Calculated properties

OH-terminated amorphous TiO2 (4.1 OH nm⁻²), tetrakis(dimethylamido)hafnium adsorbed on a full inhibitor layer of (dimethylamino)trimethylsilane (bound by SiMe3(NMe2) + H* → SiC3H9* + C2H7N; 3.4 per nm²), 1.46 nm² cell by r2SCAN+rVV10 (remark: one patch of a glass that a learned potential made) → shortest distance from the molecule's H to an inhibitor's H 2.26 Å, height of the precursor's Hf above the undisturbed layer's top heavy atom 2.2 Å, net Bader charge of the adsorbed molecule 0.00 e
the aqueous cleavage of the Ge-Ge bond of Ge(GeH3)3-GeH3 (a cluster model of germanium) by HF2⁻, 3 further explicit waters, etchant at 1 mol/L, direct path with no adduct by LC-ωPBE-D3(BJ)/SMD//B3LYP-D4 (remark: this method missed its lab check; the change with temperature is unreliable; ωB97M-V's barriers for Ge and SiGe are far above those from measured etch rates) → log10 of the Eyring rate per bond in s⁻¹ (80 °C, 1 mol/L of etchant) -16.5
fluorinated β-Ga2O3(010), with 11.6 F per nm², reaction Ga* + F* + CH4(g) → Ga(CH3)* + HF(g) at a top Ga atom (originally bonded to 3 F and 2 O), 1.37 nm² cell by ωB97M-V//r2SCAN+rVV10 (remark: not checked against measurements; the surface is metastable, as it has a lower form) → reaction energy of the ligand's uptake 1.00 eV
WRh3 [P6_3/mmc, hexagonal], averaged over orientations, single crystal with fully diffuse surfaces by RPBE + a Boltzmann size-effect model (remark: not checked against measurements; its bulk resistivity comes from a calculation that missed its lab check) → square-wire resistivity at 295 K (5 nm wide) 46.8 μΩ cm, square-wire resistivity at 295 K (10 nm wide) 34.9 μΩ cm, square-wire resistivity at 295 K (20 nm wide) 28.8 μΩ cm, square-wire resistivity at 295 K (50 nm wide) 25.2 μΩ cm
organosilicate glass (SiCOH) with two methyl groups to three Si (modelled as Si27C18O45H54), one Cl2 molecule, at one cell's lowest site, centred 2.87 Å from the nearest atom of the undisturbed glass, closest contact Cl to O 2.72 Å by PBE0-D3(BJ) on r2SCAN+rVV10 geometries (remark: not checked against measurements; the glass is a bond-switching model; for the intact gas, which may also react with the glass) → solution energy (from the free gas, negative if bound) -0.42 eV
gas-phase dissociation SnF4(OMe2) → SnF4 + Me2O by PBE0-D3(BJ)//ωB97X-D3(BJ) (remark: not checked against measurements) → bond dissociation energy at 0 K 0.83 eV
Ag (metallic silver) [Fm-3m, cubic], substrate-free layer, 1.42 nm thick, parallel to the (111) plane, 6 atomic layers, 300 K, current along [10-1], by projection on atomic spheres by DFT-r2SCAN → share of the ballistic conductance (layer 1 from the top) 16.8 %, share of the ballistic conductance (layer 2 from the top) 16.5 %, share of the ballistic conductance (layer 3 from the top) 16.8 %
AbA CaC-stacked van der Waals heterostructure of monolayer MoSSe (Se-Mo-S, Se side down) on monolayer MoSe2, sites lettered from the bottom, anions in capitals, strained to a common lattice by DFT (LDA) (remark: not checked against measurements) → energy relative to AbA BcB stacking -1.43 meV per unit cell, interlayer spacing between the facing atomic planes 3.066 Å, electrostatic potential step (vacuum above minus below) -654.6 mV, interlayer shear mode of rigid layers 20.8 cm-1, interlayer breathing mode of rigid layers 31.3 cm-1
amorphous Ga-Zn oxide (Ga:Zn = 1:1), Ga atom (neighbours O at 1.80, 1.82, 1.83 and 1.88 Å; nearest metal Ga at 2.90 Å; 2.25 Å from the defect) at interstitial H (charge +1; as a hydroxyl; nearest metals Ga at 2.2 Å, Zn at 2.4 Å, Zn at 2.5 Å, Zn at 2.6 Å and Ga at 2.7 Å) by LAK ΔSCF on r2SCAN geometries (remark: not checked against measurements; a learned potential made the glass; without the cell's charged background, about 0.2 eV higher per unit of positive charge) → core-level Ga 2p binding-energy shift (relative to its element's mean in the defect-free film) 0.73 eV
bare InP(110), N atom (in C2H6N; bonded to 2 C, and to In of the surface) of the adsorbed product of the step Hf(NMe2)4 → Hf(NMe2)3* + NMe2*, coverage 0.68 per nm² by r2SCAN+rVV10 (remark: the product may have lower forms) → shortest bond length N-C 1.44 Å, longest bond length N-C 1.45 Å, bond length N-In (to the surface) 2.09 Å, height above the adsorbate-free surface's top heavy atom 1.8 Å
Cu(111) (clean surface), O atom (bonded to O, and to 2 Cu of the surface; one of 2 alike) of intact adsorbed O2, coverage 1.14 per nm² by RPBE ΔSCF on r2SCAN+rVV10 geometries → core-level O 1s binding energy (from the Fermi level, calibrated to one measured line) 530.28 eV
ZnEt2 adsorbed on Si0.5Ge0.5(100)-(2×1), with one Cl on each dimer atom, coverage 0.82 per nm², reacted: split into ZnC2H5Cl (with Cl from the surface, on Cl) and C2H5 (on Ge), 1 Zn-C bond opened by HSE06-D3//r2SCAN+rVV10 (remark: not checked against measurements; one random arrangement of the alloy; other products may be lower) → reactive adsorption energy from the gas (negative if exothermic) -1.70 eV